Task: estimate the r²SCAN result for Zr₃N (R3̄c, rhombohedral) (remark: the crystal is unstable).
Answer: energy released on reaction with solid magnesium 0.09 eV per Mg atom

Task: estimate the r²SCAN result for Zr₂Se (P6₃/mmc, hexagonal) (remark: the crystal is unstable).
Answer: energy released on reaction with solid magnesium 0.10 eV per Mg atom

Q: What does r²SCAN give for Mn₄Fe₃Al (R3̄m, rhombohedral) (remark: the crystal is unstable)?
A: The energy released on reaction with solid magnesium is 0.44 eV per Mg atom.

Q: What does r²SCAN+rVV10 give for CdGaON (Pca21) (remark: the crystal is unstable)?
A: The energy released on reaction with solid magnesium is 4.42 eV per Mg atom.